Computed values

The reaction O-[C2H6ClSi]* + Ru(EtCp)2 → O-Ru(EtCp)* + [C2H6ClSi]EtCp (Ru(EtCp)2 = bis(ethylcyclopentadienyl)ruthenium) at a full inhibitor layer of dichlorodimethylsilane (bound by SiMe2Cl2 + H* → SiC2H6Cl* + HCl; 2.8 per nm²), less one molecule per cell, on amorphous SiO2 film surface with an areal OH density of 4.1/nm² (1.45 nm² cell, gas at 10 Pa) was studied in transition-state theory on ωB97M-V//r2SCAN+rVV10 (remark: not checked against measurements; from a constrained structure, not a true saddle; one patch of a glass that a learned potential made; the slab has a lower form; with estimated vibrations), where its log10 of the rate constant of the reaction from the adsorbed state in s⁻¹ (250 °C) equals -18.2.